clean Cu(100), reaction H2 → H* + H*, 1.01 nm² supercell | rev-vdW-DF2//r²SCAN+rVV10 (remark: not checked against measurements) | reaction energy (from the separated reactants to the adsorbed products): -0.31 eV
dried amorphous SiO2, with strained, exposed Si and 1.4 free OH per nm², reaction O-H* + Ru(tmm)(CO)3 → O-Ru(CO)3(tmm·H)* (Ru(tmm)(CO)3 = tricarbonyl(trimethylenemethane)ruthenium) at a full inhibitor layer of aniline (bound by aniline → C6H6N* + H*; 1.4 per nm²), 1.45 nm² cell | rev-vdW-DF2//r²SCAN+rVV10 (remark: not checked against measurements; one patch of a glass that a learned potential made; the slab has a lower form) | reaction energy (from the separated reactants to the adsorbed products): -0.44 eV
surface reaction N2H4(ads) + F(ads) → NH2NH(ads) + HF(ads) on Mo(321) | r²SCAN+rVV10//rev-vdW-DF2 (remark: not checked against measurements) | reaction energy (each species adsorbed separately): 1.12 eV
clean Ru(0001), reaction Ru(C6H6)(chd) → Ru(chd)* + C6H6* (Ru(C6H6)(chd) = (benzene)(1,3-cyclohexadiene)ruthenium) at a full inhibitor layer of bis(dimethylamino)dimethylsilane (bound by SiMe2(NMe2)2 → SiC6H17N2* + ½ H2; 1.9 per nm²), 1.57 nm² supercell | rev-vdW-DF2//r²SCAN+rVV10 (remark: not checked against measurements; the inhibitors move aside, over an unknown barrier) | reaction energy (from the separated reactants to the adsorbed products): -0.53 eV
bare Co(0001), reaction aniline → NHPh* + H* (by N-H scission), 0.84 nm² cell | r²SCAN+rVV10 (remark: not checked against measurements) | reaction energy (from the separated reactants to the adsorbed products, with the surface annealed): -2.14 eV
reaction of adsorbed H2 with adsorbed I to give adsorbed HI and adsorbed H on the Si-terminated (10-12) surface of TaSi2 | rev-vdW-DF2 (remark: not checked against measurements; the surface itself rearranges) | reaction energy (each species adsorbed separately): 1.01 eV
bond scission of adsorbed POF3 that gives PF3* and O* on rhodium (111) | r²SCAN+rVV10//rev-vdW-DF2 (remark: not checked against measurements; the slab's lower magnetic state isn't used) | reaction energy (each species adsorbed separately): -0.77 eV
the reaction SiF2I* → SiFI* + F* on Si-terminated IrSi(011) (axes b < a < c) | rev-vdW-DF2 (remark: not checked against measurements) | reaction energy (each species adsorbed separately): -0.52 eV
the reaction CCO* → C2* + O* on W(110) | RPBE//rev-vdW-DF2 (remark: not checked against measurements) | reaction energy (each species adsorbed separately): -2.12 eV
reaction Ti(N(CH3)2)3(Cp)* → Ti(N(CH3)2)2(Cp)* + N(CH3)2* on N/Ti-terminated TiN(100) | rev-vdW-DF2 (remark: this method puts whole depositions too far uphill) | reaction energy (each species adsorbed separately): -1.60 eV
MoSi2(10-11) surface reaction SiBr3I* → SiBr2I* + Br* (hexagonal crystal structure, Si-terminated slab) | r²SCAN+rVV10//rev-vdW-DF2 (remark: not checked against measurements; the surface itself rearranges) | reaction energy (each species adsorbed separately): -1.49 eV
elementary step *SiClOC(CH3)(CHC(CH3)(O)) → *acac + *SiCl over NiSi2(111) (Si-terminated), acac: acetylacetonate | optB88-vdW//rev-vdW-DF2 (remark: not checked against measurements) | reaction energy (each species adsorbed separately): 0.75 eV